{"formula": "tetragonal barium copper oxide (BaCu2O2)", "sg": "I4_1/amd, No. 141", "xc": "optB88-vdW", "electron band mass [m_e]": 0.32}